DFT results

zinc blende gallium monoarsenide (space group F-43m), Cl interstitial migration, path: the lowest for long-range travel, charge +1 | HSE (remark: a rival form or path lies close; the same calculation in r2SCAN missed its lab check) | lowest principal value of the saddle's elastic dipole less the ground state's orientation average (positive if it expands the crystal): -0.3 eV | middle principal value of the saddle's elastic dipole less the ground state's orientation average (positive if it expands the crystal): 0.1 eV | highest principal value of the saddle's elastic dipole less the ground state's orientation average (positive if it expands the crystal): 5.7 eV
hafnium zirconate (space group Pc), Ga interstitial migration, an ordered alloy, path: the lowest for long-range travel along one line, charge +1 | HSE (remark: a rival form or path lies close; not checked against measurements) | lowest principal value of the saddle's elastic dipole less the ground state's orientation average (positive if it expands the crystal): 4.5 eV | middle principal value of the saddle's elastic dipole less the ground state's orientation average (positive if it expands the crystal): 17.1 eV | highest principal value of the saddle's elastic dipole less the ground state's orientation average (positive if it expands the crystal): 22.3 eV
monoclinic HfO2 (space group P21/c), Nb migration by the vacancy mechanism, path: the lowest for long-range travel along one line, on Hf's site, paired with a vacancy of Hf, charge -3 | r²SCAN (remark: a rival form or path lies close; not checked against measurements) | lowest principal value of the saddle's elastic dipole less the ground state's orientation average (positive if it expands the crystal): -7.7 eV | middle principal value of the saddle's elastic dipole less the ground state's orientation average (positive if it expands the crystal): 8.4 eV | highest principal value of the saddle's elastic dipole less the ground state's orientation average (positive if it expands the crystal): 13.2 eV
diamond-cubic germanium, Ta interstitial migration, path: the lowest for long-range travel, charge +2 | r²SCAN (remark: this method missed its lab check) | lowest principal value of the saddle's elastic dipole less the ground state's orientation average (positive if it expands the crystal): 5.7 eV | middle principal value of the saddle's elastic dipole less the ground state's orientation average (positive if it expands the crystal): 5.7 eV | highest principal value of the saddle's elastic dipole less the ground state's orientation average (positive if it expands the crystal): 8.4 eV